Computed values

α-cristobalite SiO2(101) surface with 4.9 single silanol groups per nm², band of the Si-O stretch of OH bonded to Hf and Si (one mode per cell) at the reacting site before the step O-HfI3* + H → O-HfI2* + HI (earlier: HfI4 binds at O-H and loses I as HI), 1.6 nm² cell
functional: rev-vdW-DF2
remark: not checked against measurements; less sure, as it couples to atoms that were held
infrared intensity I_⊥ (per cell, field perpendicular to the surface plane): 42 km/mol

bare Ru(0001) surface, band of the C-H stretch of CH bonded to two C and Ru (the higher in wavenumber of 2 such; 5 modes per cell) at the reacting site after the step RuCp2 → Ru(C5H5)* + C5H5*, 1.0 nm² cell
functional: rev-vdW-DF2
remark: not checked against measurements; the product may have lower forms
infrared intensity I_⊥ (per cell, field perpendicular to the surface plane): 1.6 km/mol

bare Ir(111) surface, band of the bend of SiH bonded to Cl and two Ir (the higher in wavenumber of 2 such; one mode per cell) at the reacting site before the step SiH2Cl* → SiH2* + Cl* (earlier: SiH2Cl2 dissociates at its bond to Cl), 1.0 nm² cell
functional: rev-vdW-DF2
remark: not checked against measurements; one H had left the Si atom beforehand, which the equation doesn't show
infrared intensity I_⊥ (per cell, field perpendicular to the surface plane): 11 km/mol

(110)-oriented silicon with hydrogen surface termination outside the reaction site, band of the Si-H stretch of SiH bonded to three Si (2 modes per cell) beside the reacting site before the step SiHCl3(g) → SiHCl2* + Cl* (at two bonded surface atoms (bare Ge and bare Ge)), 1.3 nm² cell
functional: GGA-PBEsol
remark: not checked against measurements
infrared intensity I_⊥ (per cell, field perpendicular to the surface plane): 12 km/mol

(-111)-oriented monoclinic HfO2 with a bare surface, band of the antisymmetric Si-C stretch of CH3 bonded to Si (mixed with the rock of CH3 bonded to Si; skeletal bend at Si bonded to two C, N and O; one mode per cell) at the reacting site after the step SiMe2(NMe2)2 → SiMe2(NMe2)* + NMe2*, 1.3 nm² cell
functional: rev-vdW-DF2
remark: not checked against measurements; the product may have lower forms
infrared intensity I_⊥ (per cell, field perpendicular to the surface plane): 1.3 km/mol

hydroxyl-covered (0001) face of alpha-Al2O3 with 15.3 bridged OH groups/nm², band of the bend of OH bonded to two Al (the highest in wavenumber of 3 such; one mode per cell) at the reacting site before the step O-SiMe3* + Al2Me6 → O-Al2Me5* + SiMe4 (earlier: SiMe3(NMe2) binds at O-H and loses NMe2 as HNMe2), 1.4 nm² cell
functional: GGA-PBEsol
remark: not checked against measurements; rough, from few k-points
I_IR per cell (in-plane, x + y): 61 km/mol

amorphous InGaZnO4 with a surface OH density of 6.9 nm⁻², band of the Hf-Cl stretch of Cl bonded to Hf (one mode per cell) at the reacting site after the step O-H* + O-HfCl3* → (O)2HfCl2* + HCl (earlier: HfCl4 binds at O-H and loses Cl as HCl), 1.2 nm² cell
functional: rev-vdW-DF2
remark: not checked against measurements; one small patch, and a learned potential made the glass; the product may have lower forms; less sure, as it couples to atoms that were held
infrared intensity I_⊥ (per cell, field perpendicular to the surface plane): 2.6 km/mol

NH2/NH-terminated β-Si3N4(0001) (6.0 NH2 nm⁻², 6.0 NH nm⁻²), band of the antisymmetric N-C stretch of CH3 bonded to N (mixed with the rock of CH3 bonded to N; 2 modes per cell) at the reacting site after the step N-H* + HfCp(NMe2)3 → N-Hf(C5H5)(NMe2)2* + HNMe2, 1.5 nm² cell
functional: GGA-PBEsol
remark: not checked against measurements; the product may have lower forms
infrared intensity I_⊥ (per cell, field perpendicular to the surface plane): 23 km/mol

bare W(110) surface, band of the symmetric W-C stretch of C bonded to Mo, O and three W (mixed with the skeletal bend at C bonded to Mo, O and three W; the lower in wavenumber of 2 such; one mode per cell) at the reacting site after the step Mo(CO)6 → Mo(CO)5* + CO*, 1.1 nm² cell
functional: rev-vdW-DF2
remark: not checked against measurements; the product may have lower forms
infrared intensity I_⊥ (per cell, field perpendicular to the surface plane): 9.2 km/mol

hydroxylated m-ZrO2(-111) surface at a bridging OH coverage of 4.5 nm⁻², band of the bend of OH bonded to Hf and two Zr (the lower in wavenumber of 2 such; one mode per cell) at the reacting site after the step O-HfCl3* + H2O → O-HfCl2(OH)* + HCl (earlier: HfCl4 binds at O-H and loses Cl as HCl), 1.3 nm² cell
functional: rev-vdW-DF2
remark: not checked against measurements; the product may have lower forms
infrared intensity I_⊥ (per cell, field perpendicular to the surface plane): 17 km/mol

bare Rh(111) surface, band of the symmetric Ti-Cl stretch of Cl bonded to Rh and Ti (mixed with the Rh-Cl stretch of Cl bonded to Rh and Ti; one mode per cell) at the reacting site after the step TiCl4 → TiCl3* + Cl*, 1.0 nm² cell
functional: GGA-PBEsol
remark: not checked against measurements; the product may have lower forms
infrared intensity I_⊥ (per cell, field perpendicular to the surface plane): 12 km/mol